compound; space group; case; functional; remark; result
alpha-quartz SiO2; P3221; N on O's site next to interstitial H, net spin 1 μB at charge -1 and 0 μB at charge -2, in a metastable form at charge -2; HISS; "one charge is never the lowest (negative U); the pair isn't bound at some charges; such values missed their lab check"; Franck–Condon shift dFC in charge state -1, from the geometry of charge state -2 2.53 eV
3C-GaP; -; interstitial H (H_i), net spin 0 μB at charge +1 and 1 μB at charge 0, in a metastable form at charge 0; HSE; "one charge is never the lowest (negative U); such values missed their lab check"; "Franck–Condon shift dFC in charge state +1, from the geometry of charge state 0 0.37 eV; Huang–Rhys factor S for relaxation in charge state +1 from the geometry of charge state 0 14; effective phonon energy at charge +1, +1/0 configuration coordinate 25 meV; Franck–Condon shift dFC in charge state 0, from the geometry of charge state +1 0.17 eV; Huang–Rhys factor S for relaxation in charge state 0 from the geometry of charge state +1 8.3; effective phonon energy at charge 0, +1/0 configuration coordinate 19 meV"
rutile SnO2; P42/mnm; Mn on Sn's site, net spin 3 μB at charge 0 and 4 μB at charge -1; r²SCAN; "one charge would lose its carrier to a band; from an extrapolated curve; such values missed their lab check"; "Franck–Condon shift dFC in charge state -1, from the geometry of charge state 0 0.88 eV; Huang–Rhys factor S for relaxation in charge state -1 from the geometry of charge state 0 17"
4H-SiC; P63mc; vanadium (V, which isn't a vacancy) on Si's site next to a vacancy of Si, on the hexagonal site of Si and the quasi-cubic site of Si, net spin 0 μB at charge +1 and 1 μB at charge 0, in a metastable form at charge +1; DD-r²SCAN; "the same atoms are lower as another defect; the spin is unsure; may be a broken-symmetry spin state; such values missed their lab check"; "Franck–Condon shift dFC in charge state +1, from the geometry of charge state 0 0.34 eV; Huang–Rhys factor S for relaxation in charge state +1 from the geometry of charge state 0 4.8; effective phonon energy at charge +1, +1/0 configuration coordinate 62 meV; Franck–Condon shift dFC in charge state 0, from the geometry of charge state +1 0.36 eV; Huang–Rhys factor S for relaxation in charge state 0 from the geometry of charge state +1 4.8; effective phonon energy at charge 0, +1/0 configuration coordinate 66 meV"
2H-WSe2; -; N replacing Se (NSe), net spin 1 μB at charge 0 and 0 μB at charge -1; HISS; such values missed their lab check; "Franck–Condon shift dFC in charge state 0, from the geometry of charge state -1 0.03 eV; Huang–Rhys factor S for relaxation in charge state 0 from the geometry of charge state -1 1.6; effective phonon energy at charge 0, 0/-1 configuration coordinate 18 meV; Franck–Condon shift dFC in charge state -1, from the geometry of charge state 0 0.03 eV; Huang–Rhys factor S for relaxation in charge state -1 from the geometry of charge state 0 1.7; effective phonon energy at charge -1, 0/-1 configuration coordinate 19 meV"
ordered Hf0.5Zr0.5O2; Pc; vacancy–H defect pair (V_O–H_i), on the O site with 2 Hf + 1 Zr neighbours at a mean 2.11 Å, net spin 0 μB at charge +3 and 1 μB at charge +2; DD-r²SCAN; "one charge is never the lowest (negative U); the pair isn't bound at some charges; such values missed their lab check"; "Franck–Condon shift dFC in charge state +3, from the geometry of charge state +2 1.23 eV; Huang–Rhys factor S for relaxation in charge state +3 from the geometry of charge state +2 41; effective phonon energy at charge +3, +3/+2 configuration coordinate 25 meV; Franck–Condon shift dFC in charge state +2, from the geometry of charge state +3 1.22 eV; Huang–Rhys factor S for relaxation in charge state +2 from the geometry of charge state +3 40; effective phonon energy at charge +2, +3/+2 configuration coordinate 26 meV"
diamond cubic Si; Fd-3m; In–S defect pair (InSi–SSi), net spin 0 μB at charge +1 and 1 μB at charge 0; HSE; such values missed their lab check; "Franck–Condon shift dFC in charge state +1, from the geometry of charge state 0 0.05 eV; Huang–Rhys factor S for relaxation in charge state +1 from the geometry of charge state 0 2.7; effective phonon energy at charge +1, +1/0 configuration coordinate 18 meV; Franck–Condon shift dFC in charge state 0, from the geometry of charge state +1 0.04 eV; Huang–Rhys factor S for relaxation in charge state 0 from the geometry of charge state +1 2.5; effective phonon energy at charge 0, +1/0 configuration coordinate 17 meV"
beta-Si3N4; P63/m; vacancy of Si next to interstitial H, net spin 0 μB at charge -1 and 1 μB at charge -2, in a metastable form at charge -2; r²SCAN; "one charge is never the lowest (negative U); from an extrapolated curve; such values missed their lab check"; Franck–Condon shift dFC in charge state -1, from the geometry of charge state -2 1.60 eV
alpha-GaN; -; Be–vacancy defect pair (BeGa–VGa), net spin 2 μB at charge 0 and 3 μB at charge -1; r²SCAN; "the same atoms are lower as another defect; may be a broken-symmetry spin state; the spin is unsure; such values missed their lab check"; "Franck–Condon shift dFC in charge state 0, from the geometry of charge state -1 0.33 eV; Huang–Rhys factor S for relaxation in charge state 0 from the geometry of charge state -1 7.8; effective phonon energy at charge 0, 0/-1 configuration coordinate 30 meV; Franck–Condon shift dFC in charge state -1, from the geometry of charge state 0 0.33 eV; Huang–Rhys factor S for relaxation in charge state -1 from the geometry of charge state 0 7.7; effective phonon energy at charge -1, 0/-1 configuration coordinate 30 meV"
rhombohedral LaAlO3; R-3c; Fe on Al's site, net spin 5 μB at charge 0 and 4 μB at charge -1; HSE; such values missed their lab check; "Franck–Condon shift dFC in charge state 0, from the geometry of charge state -1 1.02 eV; Huang–Rhys factor S for relaxation in charge state 0 from the geometry of charge state -1 23; effective phonon energy at charge 0, 0/-1 configuration coordinate 37 meV; Franck–Condon shift dFC in charge state -1, from the geometry of charge state 0 1.00 eV; Huang–Rhys factor S for relaxation in charge state -1 from the geometry of charge state 0 23; effective phonon energy at charge -1, 0/-1 configuration coordinate 36 meV"
corundum (Al2O3); -; Pt replacing Al (PtAl), net spin 1 μB at charge -4 and 0 μB at charge -5; DD-r²SCAN; "it has rearranged away from the named sites; one charge is never the lowest (negative U); the same atoms are lower as another defect; an unsure charge correction; such values missed their lab check"; "Franck–Condon shift dFC in charge state -4, from the geometry of charge state -5 2.01 eV; Franck–Condon shift dFC in charge state -5, from the geometry of charge state -4 2.52 eV"
wurtzite ZnO; P63mc; Te replacing O (TeO), net spin 0 μB at charge +4 and 1 μB at charge +3, in a metastable form at charge +3; r²SCAN; "the same atoms are lower as another defect; one charge is never the lowest (negative U); an unsure charge correction; one charge would lose its carrier to a band; from an extrapolated curve; such values missed their lab check"; Franck–Condon shift dFC in charge state +4, from the geometry of charge state +3 1.31 eV
zinc-blende ZnSe; -; Ti replacing Zn (TiZn), net spin 1 μB at charge +1 and 2 μB at charge 0; r²SCAN; such values missed their lab check; "Franck–Condon shift dFC in charge state +1, from the geometry of charge state 0 0.27 eV; Huang–Rhys factor S for relaxation in charge state +1 from the geometry of charge state 0 12; effective phonon energy at charge +1, +1/0 configuration coordinate 21 meV; Franck–Condon shift dFC in charge state 0, from the geometry of charge state +1 0.27 eV; Huang–Rhys factor S for relaxation in charge state 0 from the geometry of charge state +1 12; effective phonon energy at charge 0, +1/0 configuration coordinate 21 meV"
β-Ga2O3; C2/m; S replacing O (SO), on the O site with 3 Ga neighbours at a mean 1.91 Å, net spin 0 μB at charge +4 and 1 μB at charge +3, in a metastable form at charge +4; r²SCAN; "it has rearranged away from the named sites; the same atoms are lower as another defect; one charge is never the lowest (negative U); from an extrapolated curve; such values missed their lab check"; "Franck–Condon shift dFC in charge state +4, from the geometry of charge state +3 3.89 eV; Huang–Rhys factor S for relaxation in charge state +4 from the geometry of charge state +3 60; Franck–Condon shift dFC in charge state +3, from the geometry of charge state +4 2.56 eV; Huang–Rhys factor S for relaxation in charge state +3 from the geometry of charge state +4 83"
cubic diamond (C); -; Be–H defect pair (Be_C–H_i), net spin 1 μB at charge 0 and 0 μB at charge -1; HISS; such values missed their lab check; "Franck–Condon shift dFC in charge state 0, from the geometry of charge state -1 0.36 eV; Huang–Rhys factor S for relaxation in charge state 0 from the geometry of charge state -1 3.6; effective phonon energy at charge 0, 0/-1 configuration coordinate 100 meV; Franck–Condon shift dFC in charge state -1, from the geometry of charge state 0 0.46 eV; Huang–Rhys factor S for relaxation in charge state -1 from the geometry of charge state 0 3.5; effective phonon energy at charge -1, 0/-1 configuration coordinate 131 meV"
h-BN; P63/mmc; C replacing N (CN), net spin 0 μB at charge +1 and 1 μB at charge 0; HISS; such values missed their lab check; "Franck–Condon shift dFC in charge state +1, from the geometry of charge state 0 0.30 eV; Huang–Rhys factor S for relaxation in charge state +1 from the geometry of charge state 0 3.6; effective phonon energy at charge +1, +1/0 configuration coordinate 60 meV; Franck–Condon shift dFC in charge state 0, from the geometry of charge state +1 0.32 eV; Huang–Rhys factor S for relaxation in charge state 0 from the geometry of charge state +1 3.8; effective phonon energy at charge 0, +1/0 configuration coordinate 64 meV"